Simulation summary

Zn2Ge3O8, (100)-oriented film, thickness ≈ 10 Å, indices referred to the ordered cell by r2SCAN => EA 3.4 eV
RbC (space group Pnma), (010) surface, 9.4 Å film by PBEsol => EA 0.6 eV
PbCO2Cl(1 1 0) (space group C2/m), film thickness 12.4 Å by r2SCAN => EA 3.3 eV
Cs2CuAuCl6(1 0 0) (space group I4/mmm), film thickness 3.6 Å by optB88-vdW => EA 5.1 eV
beta-RbSiH3(0 1 0), film thickness 13.4 Å by LDA => EA 1.9 eV
MgCd2S2Se (space group Imm2), (100) surface, 4.1 Å film by HISS => EA 3.2 eV
Ga5AlP4As2 (space group Cm), (010) surface, 17.5 Å film by r2SCAN+D3(BJ)-ATM => EA 4.2 eV
ScAsSe (space group Pnma), (001) surface, 9.0 Å film by r2SCAN+D3(BJ)-ATM => EA 4.5 eV
Pb4SnSSe4(1 1 0) (space group C2/m), film thickness 8.1 Å by rev-vdW-DF2 => EA 3.9 eV
CaZrO3, (010) film, about 10 Å thick (on the ordered crystal's own axes), with Sr for the outermost Ca by HISS => EA 0.9 eV
InAlS3, nanosheet by GAM => EA 4.5 eV
SrSeO3(1 0 0) (space group Pnma), film thickness 12.5 Å by HSE06 => EA 1.3 eV
La2ScTiO6(0 1 0) (space group P2_1/c), film thickness 8.5 Å by r2SCAN => EA 2.2 eV
K2NiF6 (space group Fm-3m), (110) surface, 5.7 Å film by PBEsol => EA 6.0 eV
In3AlAs2Sb2(11-20) (space group P3m1), film thickness 6.6 Å by LDA => EA 4.4 eV
Ca3Ag2F8(1 0 0) (space group P2/m), film thickness 20.0 Å by LDA => EA 4.2 eV
Na2HOBr (space group P21/m), (010) surface, 7.4 Å film by PBEsol => EA 2.1 eV
RaCoO6At(11-20) (space group P312), film thickness 5.2 Å by r2SCAN+rVV10 => EA 4.9 eV
AlB2N2P(1 0 0) (space group I-4m2), film thickness 8.9 Å by HISS => EA 3.3 eV
HgZnTe2(1 0 0) (space group Pna2_1), film thickness 3.8 Å by vdW-DF-C09 => EA 3.6 eV
NaSnBr3, Cl on the Br site (next to 3 Na and 3 Sn) in a sheet, substituted fraction x = 1/12 by r2SCAN+D3(BJ)+SOC => EA 3.8 eV
In5N2P3 (space group Cm), (010) surface, 7.8 Å film by HSE06 => EA 4.1 eV
Y4N2STe2 (space group C2/m), (010) surface, 7.9 Å film by r2SCAN => EA 2.8 eV
Ag2Cu3F8(1 1 0) (space group C2/m), film thickness 15.3 Å by PBEsol+U (remark: doubtful: the cells may differ in a second way, such as a distortion that only some of them made, so their differences needn't come from the stated change) => EA 5.7 eV